pristine GaN(101̄0), ordered monolayer of the carboxylic acid C19H38O2 (R-COOH → RCOO* + H*, R = octadecyl, H* on a surface anion), 2.43 molecules/nm², 2 per cell by rev-vdW-DF2 (remark: this kind of calculation missed its lab check) -> SAM thickness (uncoated surface's top atom to molecules' top atom, H atoms excluded) 12.2 Å
Ge(100)-(2×1), with one Br on each dimer atom, etch step F(g) → F (on its neighbour Ge), with none of the surface's bonds parted (the first reaction of F• near the Ge-Ge back bond of (*Ge)2GeBr2; once the site has reacted with 1 Br2), 1.28 nm² cell by r²SCAN+rVV10 (remark: not checked against measurements; includes the strain of a crowded layer; its electronic state is in doubt; one ligand starts as a bridge to another atom) -> reaction energy from the separated reactants to the product -2.77 eV
gaseous HfF4(NH3), name: amminetetrafluorohafnium by G0W0@ωB97X-D3(BJ)//ωB97X-D3(BJ) (remark: not checked against measurements) -> binding energy of occupied level 7, counted from the highest, with levels of like energy grouped 18.8 eV, binding energy of occupied level 8, counted from the highest, with levels of like energy grouped 29.8 eV, binding energy of occupied level 9, counted from the highest, with levels of like energy grouped 35.5 eV
SiH3 adsorbed on Si-terminated PtSi(011) (axes b < a < c) precovered with 3.8 CH3 per nm², cell cross-section 1.58 nm^2 by rev-vdW-DF2 -> total net Bader charge summed over the adsorbate atoms 0.05 e, adsorption-induced work function change 0.03 eV, ω_max of the adsorbate (harmonic) 2139 cm^-1